Formula; Symmetry; Method; Elastic constant C11 [GPa]; Elastic constant C12 [GPa]; Elastic constant C13 [GPa]; Elastic constant C33 [GPa]; Elastic constant C44 [GPa]; Elastic constant C66 [GPa]
Rb₃NiF₇; #127; r²SCAN+U; 36.8; 29.4; 22.5; 61.6; 20.4; 20.7